Computed values

CaTa2O6 (P4/mmm, No. 123) by DFT-PBEsol -> formation energy from the elements -3.06 eV/atom
HfW2S2Se4 (P3m1, No. 156) by r2SCAN+rVV10 -> formation energy from the elements -0.78 eV/atom
Ti2Si3C5 (P3m1, No. 156) by DFT-PBEsol -> formation energy from the elements -0.12 eV/atom
In2B5N4As3 (Cm) by DFT-r2SCAN -> formation energy from the elements -0.08 eV/atom
Au3Sn2In (P-6m2, No. 187) by DFT-r2SCAN (remark: doubtful: it includes the strain energy of another functional's geometry) -> formation energy from the elements 0.09 eV/atom
Mo2IrCuAl2 (F222, No. 22) by r2SCAN+SOC -> formation energy from the elements -0.22 eV/atom
B3AlP3Sb (Cm, No. 8) by DFT-PBEsol -> formation energy from the elements -0.13 eV/atom
Sn2Au4SbBi (I4/mmm, No. 139) by DFT-PBEsol -> formation energy from the elements -0.08 eV/atom